With DFT-HSE06, we obtain for F on O's site in amorphous In-Ga-Zn oxide (In:Ga:Zn = 4:2:3) (at an O site originally bonded to In at 2.09 Å, In at 2.19 Å, In at 2.24 Å, In at 2.28 Å) (remark: a learned potential made the glass; not checked against measurements; one site in one model) a transition level below conduction band (+1/-1) of -0.73 eV.

Calculations on an H atom (neighbours Zn at 1.74 Å (which has 3 O), In at 1.89 Å (4 O); nearest O at 2.75 and 2.80 Å) at an O vacancy holding two H (charge +2; as one H on metal and a hydroxyl; the missing O was bonded to 2 In, 1 Ga and 1 Zn; nearest metals In at 2.0 Å, Zn at 2.1 Å, Ga at 2.3 Å, In at 2.8 Å and Zn at 3.2 Å) in InGaZnO4 in the amorphous phase with DFT-r2SCAN (remark: such values missed their lab check, which had only other elements; a learned potential made the glass) yield a quadrupole coupling C_Q of ²H of 0.048 MHz and a field-gradient asymmetry η of 0.50.